Calculated properties

Formula; Space group; Case; Method; Remark; Result
trigonal Co1 Ni1 Pd1; No. 164; Zn_Co center, 12.5% Zn; LDA; -; "density of states within about 0.4 eV of the Fermi level 1.314 states/eV per atom; spin polarisation near the Fermi level -63.23 %; net spin moment of the cell 18.95 μB; largest spin moment on one atom 1.724 μB"
Al2PAs; Pmn21; neutral H interstitial, 32-atom cell, from the pure elements; PBEsol+D3(BJ); doubtful: it includes the strain energy of another functional's geometry; formation energy 1.82 eV